DFT results

According to r2SCAN-D4//ωB97X-D3(BJ), the I⁻ + Mn(CO)5⁺ ion-pair channel of gas-phase MnI(CO)5 under electron impact (remark: not checked against measurements) has a thermochemical threshold at 0 K of 7.08 eV. According to CCSD(T)//ωB97X-D3(BJ), the gas-phase ion-pair formation e⁻ + BEtCl2 → BEtCl⁺ + Cl⁻ + e⁻ (remark: not checked against measurements) has a thermochemical threshold at 0 K of 8.27 eV. According to PBE0-D3(BJ)//ωB97X-D3(BJ), the gas-phase ion-pair formation e⁻ + NH2I → NHI⁺ + H⁻ + e⁻ (remark: not checked against measurements; a ground state's spin is unsure) has a thermochemical threshold at 0 K of 12.83 eV. According to CCSD(T)//ωB97X-D3(BJ), the electron-induced loss of a singly charged oxygen cation from gas-phase Si(O)H leaving neutral SiH and 2 free electrons (remark: not checked against measurements) has a thermochemical threshold at 0 K of 19.46 eV. At the CCSD(T)//ωB97X-D3(BJ) level, O⁻ formation from gas-phase SbO by electron attachment with loss of atomic Sb (remark: not checked against measurements) shows a thermochemical threshold at 0 K of 2.76 eV. According to B2GP-PLYP-D3(BJ)//ωB97X-D3(BJ), the gas-phase dissociative ionization e⁻ + SiFBr2 → SiFBr + Br⁺ + 2 e⁻ (remark: not checked against measurements) has a thermochemical threshold at 0 K of 13.77 eV. At the PBE0-D3(BJ)//ωB97X-D3(BJ) level, the gas-phase dissociative ionization e⁻ + Cu(acac)(C2H4) → Cu(C2H4) + acac⁺ (rearranged) + 2 e⁻ (acac: acetylacetonato) (remark: not checked against measurements) shows a thermochemical threshold at 0 K of 13.02 eV. According to ωB97M-V//ωB97X-D3(BJ), the gas-phase electron-impact dissociative ionization e + CHBr$_{3}$ → CHBr$_{2}$⁺ + Br + 2e has a thermochemical threshold at 0 K of 10.54 eV.